Computed values

| Crystal | Space group | Theory | Remark | Result |
|---|---|---|---|---|
| rhombohedral Ge4As2Te7(0001) on a 4H-CdBr2(0001) [4H polytype] substrate | - | r2SCAN+rVV10 with HSE06 band edges | - | VBO (film − the substrate) 3.61 eV; CBO (film − the substrate) -0.118 eV |
| I41/a CaWO4(001) on Pnma Sb2S3(100) | - | r2SCAN+rVV10 with HSE06 band edges | - | VBO (film − the substrate) -2.68 eV; CBO (film − the substrate) 1.11 eV |
| Im-3m Na(110) on P63/mcm Ta5N6(10-10), fit 2 | - | r2SCAN+rVV10 | - | W_sep 1.52 J m⁻²; smallest cross-interface atomic separation 2.27 Å; work function of the film minus that of the substrate -1.16 eV |
| Cmce KO(110) on Fd-3m C(100) | - | r2SCAN+rVV10 with HSE06 band edges | - | VBO (film − the substrate) -0.547 eV; CBO (film − the substrate) -1.61 eV |
| N-terminated Ti3AlN(001) covered by Pb(111) | - | r2SCAN+rVV10 | - | W_sep 1.47 J m⁻²; metal–substrate work of adhesion Wa (not exceeding 2σ_metal) 0.931 J m⁻²; θc 0 deg; interfacial separation 2.34 Å |
| Sn/In2AsP(110) metal-semiconductor junction | - | r2SCAN with HSE06 band edges | this method failed a lab check: a barrier's change between two contacts on one III–V crystal; this method failed a lab check: a barrier's change between two nitrides or other such compounds on Si or Ge | n-SBH -0.0733 eV; p-SBH 0.824 eV |
| SrCu2S2 | I41/amd | r²SCAN | - | formation energy -1.1 eV/atom |
| rhombohedral BaTiO3(11-20) on a cubic InP(110) substrate | - | r2SCAN+rVV10 with HSE06 band edges | - | VBO (film − the substrate) -3.19 eV; CBO (film − the substrate) -0.902 eV |